Ga2Ag4LaCa5 (space group P4/mmm), intermediate pair configuration
functional: HISS
remark: doubtful: it includes the strain energy of another functional's geometry
energy change ΔE on forming the pair from isolated defects: -0.167 eV

Ag2Cs3Cl3Br2 (space group I4/mmm)
functional: r2SCAN meta-GGA
calculated energy gap: 2.39 eV

Al2InMgSr (space group Imm2), substitutional calcium impurity at the strontium site, 1 out of 9
functional: r2SCAN+SOC
ΔE_sub: 0.26 eV

(010) PbSbO2I surface (space group P21/m), 10.6 Å thick film
functional: r2SCAN meta-GGA
ionization energy: 5.63 eV

Al3ZnScHf (space group R3m)
functional: LDA (VWN)
remark: doubtful: it includes the strain energy of another functional's geometry
excess enthalpy over a mechanical mixture of R-3m Sc2ZnAl3 and R-3m Hf2ZnAl3: 19.80 meV/atom

Co3FeMgO8 (space group R-3m), neutral oxygen vacancy (4-fold site), 26-atom simulation cell
functional: r2SCAN meta-GGA
density of states within about 0.4 eV of the Fermi energy: 0.417 states/eV per atom
near-E_F spin polarization: -3.35 %
total spin magnetic moment of the cell: 12.87 μ_B
maximum atom-resolved spin moment: 3.870 μ_B

GaTa3C2 (space group P63/mmc), neutral carbon vacancy, 48-atom supercell, elemental reference states
functional: SevenNet-l3i5 (machine-learned potential)
energy of formation: 1.49 eV

Sb6S2Se2Te5 (space group C2/m)
functional: rVV10
remark: without LO-TO splitting
highest-frequency Γ mode without LO–TO splitting: 225 cm-1

Li3VOF5 (space group P1), neutral Li vacancy (site 1 of 3), 30-atom cell
functional: DFT (PBEsol)
total spin magnetic moment of the cell: 2 μ_B
maximum atom-resolved spin moment: 0.545 μ_B

(100) ordered PbSe0.75Te0.25 surface (space group P21/m), 10.1 Å thick film
functional: DFT (PBEsol)
remark: doubtful: the cells may differ in a second way, such as a distortion that only some of them made, so their differences needn't come from the stated change
ionization energy: 4.56 eV

Ba2PdAg3Sb4 (space group P-4m2), Cd substituting for Ag (4-fold site), 1 in 12
functional: rev-vdW-DF2
density of states within about 0.4 eV of the Fermi energy: 0.402 states/eV per atom

PtSi, (101)-oriented slab, roughly 8 Å in thickness, outermost Pt sites occupied by Ni
functional: DFT (PBEsol)
E_vac − E_F: 4.60 eV

Ni4PtMn3 (space group Cmmm)
functional: MACE-MPA-0 (machine-learned potential)
Voigt–Reuss–Hill shear modulus: 72.10 GPa
Young's modulus (Voigt–Reuss–Hill average): 186.9 GPa
Hill-averaged Poisson ratio: 0.296
longitudinal sound velocity v_l (polycrystalline): 5.043 km s⁻¹
aggregate shear-wave velocity V_S: 2.716 km s⁻¹
Debye temperature (elastic): 387.6 K

(101) In2Ir surface (space group I4/mcm), 8.5 Å thick film
functional: HSE06 hybrid DFT
remark: doubtful: it includes the strain energy of another functional's geometry
E_surf: 0.88 J m⁻²

Pd4Au3In2 (space group C2/m)
functional: OFR2
density of states within about 0.2 eV of the Fermi energy: 0.324 states/eV per atom

MgCa3O8 (space group R-3)
functional: SevenNet-l3i5 (machine-learned potential)
Voigt–Reuss–Hill shear modulus: 26.33 GPa
Young's modulus (Voigt–Reuss–Hill average): 71.22 GPa
frequency of the highest optical mode at Γ in the computed cell: 910.6 cm-1
excess enthalpy over a mechanical mixture of Pa-3 MgO2 and Pa-3 CaO2: 15.09 meV/atom
Hill-averaged Poisson ratio: 0.353
longitudinal sound velocity v_l (polycrystalline): 6.188 km s⁻¹

Ag2GeS3 (space group Cmc21), Se substituting for S (next to 1 Ge), 1 in 24
functional: AM05
remark: doubtful: it includes the strain energy of another functional's geometry
ΔE_sub: 0.08 eV

MgC2 (space group P42/mnm), substitutional cadmium impurity at the magnesium site, 1 out of 16
functional: HSE06 hybrid DFT
calculated maximum gap around the Fermi energy: 3.479 eV
calculated HOMO-LUMO gap: 3.479 eV

(110) AgAsO3 surface (space group C2/m), 4.1 Å thick film
functional: r2SCAN meta-GGA
calculated smallest valence-to-conduction band gap at the same k-point: 1.984 eV

CaBi (space group P4/mmm), (110) surface, 5.2 Å film
functional: r2SCAN+D3(BJ)
E_surf: 0.69 J m⁻²

Cd2ZnSSe2 (space group Cmc21), (110) surface, 18.6 Å film
functional: DFT-LDA
electron affinity: 4.99 eV

Cu2PdSe4 (space group Imma), neutral selenium vacancy (next to 3 Cu and 1 Pd), 28-atom simulation cell
functional: HSE06 hybrid DFT
density of states within about 0.4 eV of the Fermi energy: 0.433 states/eV per atom

LaRu2B2, (010) film, about 9 Å thick
functional: HISS
density of states within about 0.2 eV of the Fermi energy: 0.318 states/eV per atom

Cs2BiF6 (space group P-3m1), neutral F interstitial, 27-atom cell
functional: MS0
remark: doubtful: the average over energy may be far from the value at the Fermi level itself, and can even change the other way
density of states within about 0.4 eV of the Fermi energy: 0.179 states/eV per atom

alpha-Ta2C (space group P-3m1), substitutional copper impurity at the tantalum site, 1 out of 18
functional: HSE06 hybrid DFT
density of states within about 0.4 eV of the Fermi energy: 0.204 states/eV per atom

NiBaSe2O8 (space group R-3)
functional: SOGGA11
maximum atom-resolved spin moment: 1.631 μ_B

(10-10) Co5Mo surface (space group P-62m), 15.1 Å thick film
functional: HSE06 hybrid DFT
net spin moment: 1.53 μB per atom

ZnCuAs (space group P63mc)
functional: DFT (PBEsol)
bulk modulus: 82 GPa

TiS2I2 (space group C2/m), 2D slab, 1L
functional: rVV10
energy of cleavage: 0.27 J m⁻²

CrGe2 (space group Pnma)
functional: HSE06 hybrid DFT
remark: doubtful: it includes the strain energy of another functional's geometry
heat of formation: 0.34 eV/atom

BiSbSeTe2 (space group Cm), sheet, 1 layer
functional: r2SCAN+rVV10
calculated energy gap: 1.06 eV

RbCsTe (space group P4/nmm), neutral rubidium-on-cesium antisite defect, 24-atom supercell, elemental reference states
functional: vdW-DF3-opt2
energy of formation: 0.09 eV